Computed values

formula	symmetry	system	method	remark	electron band mass [m0]	experiment
In4S2SeTe	-	two-dimensional structure	GLLB-SC	-	0.24	-
Al4TeSeS2	Pm	-	LDA	-	0.50	-
rhombohedral AlCdInO4	R3m	-	r2SCAN	-	0.26	-
NiBr2	R-3m	-	vdW-DF-C09	doubtful	1.13	-
rhombohedral GeO10Zr4	R-3m	-	r2SCAN	-	3.86	-
BiSbTe3	-	two-dimensional structure, +3% biaxial strain in its plane	PBE+D3	-	0.09	-
tetragonal In3Ru	P4_2/mnm	-	PBE	doubtful: the gap is so narrow that the bands may be inverted	0.72	-
In2SeS	P-6m2	-1% biaxial strain in the (0001) plane	r2SCAN+rVV10	-	0.16	-
monoclinic Ge2SeTe	Cm	+1% biaxial strain in the (010) plane	GLLB-SC	-	0.27	-
tetragonal AuNaO8Re2	I-4	-	PBE	-	0.74	-
orthorhombic GeO5W	Pmc2_1	on the lattice of SnWO5	PBEsol	doubtful: the gap is so narrow that the bands may be inverted	0.67	-
orthorhombic O6Pb2SnTi	Pmm2	-	PBEsol	-	0.62	-
trigonal CHfHgO	P3m1	-	mBJ	-	0.44	-
rhombohedral GaInO4Zn	R3m	+1.5% biaxial strain in the (0001) plane	r2SCAN	-	0.21	unstrained GaInO4Zn (amorphous): electron mass 0.34 m_e
monoclinic CuLaS2	P2_1/c	+2% uniaxial strain along [010]	PBEsol	-	0.45	-
trigonal HfS4Ti	P3m1	-	rev-vdW-DF2	-	0.96	-
hexagonal C2SiTi	P6_3mc	+3% biaxial strain in the (0001) plane, other dimensions held	mBJ	-	0.47	-
HfZrGe2O8	I-4	-2% biaxial strain in the (001) plane	PBE	-	0.82	-
rhombohedral Br3Cl3Rb2Te	R3m	+4.5% uniaxial strain along [11-20], other dimensions held	PBEsol	doubtful	0.51	-
orthorhombic Mg2S3SeZn2	Amm2	-1% biaxial strain in the (100) plane	optB88-vdW	-	0.19	-
tetragonal CaO6Sn2Sr	P4/mmm	on the lattice of SrPbSn2O6	PBEsol	-	0.19	-
trigonal S5Se3Zn8	P3m1	-	WC	-	0.14	-
monoclinic Ge2N4Si	Pm	-	AM05	-	0.34	-
demicheleite-(Cl) (BiSCl)	Pnma	-0.5% biaxial strain in the (001) plane	LDA	-	0.77	-
rhombohedral Cd3S3Se2Zn2	R3m	-4.5% uniaxial strain along [1-100]	PBEsol	-	0.10	-
ScGaN2	P3m1	+2% biaxial strain in the (11-20) plane	GLLB-SC	-	0.23	-
trigonal Ge2SbScSe5	P3m1	-	LDA	doubtful	0.56	-
AlNO4	P3121	+1.5% shear strain between [0001] and [1-100]	r2SCAN	-	0.58	-
Ti3GeO8	Cmmm	+1.2% biaxial strain in the (010) plane	PBE	-	0.88	-
rhombohedral BrILi2	R3m	-	r2SCAN+rVV10	-	0.40	-
orthorhombic AlGaInN3	Cmc2_1	at 2.5 GPa	PBEsol	-	0.18	-
monoclinic N4SiZr2	Pm	-	PBE	-	0.93	-